gas-phase reaction AlMe(NMe2)2 → AlMe(NMe2) + NMe2 by a collision-limit estimate on r2SCAN-D4//PBE0-D3(BJ) (remark: not checked against measurements) => upper-limit estimate of log10(k_∞ / s⁻¹) at T = 200 °C -19.0, upper-limit estimate of log10(k_∞ / s⁻¹) at T = 300 °C -12.3, upper-limit estimate of log10(k_∞ / s⁻¹) at T = 400 °C -7.6
bare TiSi₂ (C54) (001), MoO2Cl2 adsorbed on a full inhibitor layer of ethanol (bound by EtOH → C2H5O* + H*; 5.1 per nm²), 1.57 nm² cell, gas at 10 Pa by transition-state theory on r2SCAN+rVV10 (remark: not checked against measurements; it binds more strongly between the inhibitors; rates may be too high at low temperature; the slab has a lower form; with estimated vibrations) => log10 of the equilibrium fractional coverage by the intact molecule at 400 °C, ignoring reactions -9.2
pristine NiAl(110), inhibitor layer of aniline (bound by aniline → C6H6N* + ½ H2), 0.92 nm² cell, 1.1 molecules per nm² by r2SCAN+rVV10 => work function 4.16 eV
reactant complex of the gas-phase abstraction Ru(PhEt)(chd) + H → Ru(cyclo[C(CHCH3)CHCHCHCHCH])(chd) + H2, doublet; PhEt: ethylbenzene, chd: 1,3-cyclohexadiene by r2SCAN-D4//ωB97X-D3(BJ) (remark: not checked against measurements) => ΔH(298 K) relative to separated reactants -88.6 kJ/mol
substitutional Ru on the Al site at the Σ3 (111)[11̄0] symmetric tilt grain boundary of CsCl-type RhAl, substituting on the most open Al site, one solute atom per 0.61 nm² by DFT (r2SCAN) (remark: not checked against measurements) => E_seg relative to a substitutional site in bulk RhAl (negative if bound) -0.61 eV
Si, vanadium at a substitutional site, charge 0, spin 1/2, about D2d symmetry, nucleus: Si with 3 Si at 2.35 Å and 1 V at 2.45 Å, 2.45 Å from the atom with the most spin, mean of 4 alike by r2SCAN on HSE06 geometries (remark: the ground state is unsure; sensitive to the k-mesh) => spin-up minus spin-down electron count in the atom's Voronoi cell -0.050 electrons
the gas-phase ion-pair formation e⁻ + HfEtCl → HfEt⁺ (rearranged) + Cl⁻ + e⁻ by r2SCAN-D4//ωB97X-D3(BJ) (remark: not checked against measurements; the spin-orbit correction may lower a closed shell slightly too much) => thermodynamic threshold (T = 0 K) 7.94 eV
perovskite-structured SrTiO₃, (001) film at +2% biaxial strain, space group Ima2, pseudocubic axes a ≤ b, single domain at 0 K and fixed strain by DFT (LDA) (remark: the same calculation in r2SCAN+rVV10 missed its lab check; the cell is polar, so this may be a frozen ferroelectric's response; omits the quantum motion that keeps real SrTiO3 non-polar) => lowest principal static k-value 52.3, principal static dielectric constant ε_2 (ε_1 ≤ ε_2 ≤ ε_3) 90.0, max. principal static k-value 114
an N vacancy near the interface of h-BN on monolayer WSe2, 1.9 Å into the h-BN from interface 1, total charge +1, reaction: the N vacancy + H2 → 2 H on its cations by HSE06+D3(BJ) + transition-state theory with a kT/h prefactor (remark: one path at one site in one model; an end point may not be fully relaxed; may include a change elsewhere in the stack; not checked against measurements) => common logarithm of the forward rate coefficient in s⁻¹, with zero-point correction, at 125 °C 10.6, common logarithm of the forward rate coefficient in s⁻¹, with zero-point correction, at 400 °C 11.8, common logarithm of the zero-point-corrected back-reaction rate in s⁻¹ at 125 °C -11.6, common logarithm of the zero-point-corrected back-reaction rate in s⁻¹ at 400 °C -1.3
Si0.5Ge0.5(100)-(2×1), with one H on each dimer atom, then modified (added HF: 3.3 per nm²), recoil ejection of GeH2 from the surface, kick along the outward normal to the group GeH2 as a whole, which has 2 Ge-Si bonds to the surface and whose Ge lies 3.16 Å below the highest atom, 1.22 nm² cell at 0 K, one trajectory after a recoil of 6.368 eV by r2SCAN molecular dynamics => magnetic moment summed over the atomic spheres of the GeH₂ at 309.34 fs 0.00 μB, magnetic moment summed over the atomic spheres of the GeH₂ at 405.34 fs 0.00 μB, magnetic moment summed over the atomic spheres of the GeH₂ at 510.34 fs 0.00 μB, magnetic moment summed over the atomic spheres of the GeH₂ at 627.34 fs 0.00 μB
gas-phase reaction RuO4 + Si(OH)(NH2)3 → RuO3(OSi(NH2)3)(OH), second reactant: a molecular model of a silanol on nitride; surface modeled: silicon nitride by transition-state theory with Eckart tunneling on PBE0-D3(BJ)//ωB97X-D3(BJ) (remark: not checked against measurements) => log10 of the high-pressure-limit rate constant (cm³ molecule⁻¹ s⁻¹) at 100 °C -30.0, log10 of the high-pressure-limit rate constant (cm³ molecule⁻¹ s⁻¹) at 200 °C -26.9, log10 of the high-pressure-limit rate constant (cm³ molecule⁻¹ s⁻¹) at 300 °C -24.8, log10 of the high-pressure-limit rate constant (cm³ molecule⁻¹ s⁻¹) at 400 °C -23.3
HBr/a-Si₂N₂O (surface groups per nm²: 1.7 NH₂, 3.4 OH, 3.4 NH), coverage 0.85 per nm², intact by ωB97M-V//r2SCAN+rVV10 (remark: not checked against measurements; one small patch, and a learned potential made the glass; the surface is metastable, as it has a lower form; at best metastable, as a reacted form is lower in r2SCAN+rVV10) => E_slab+ads − E_slab − E_ads,free -0.41 eV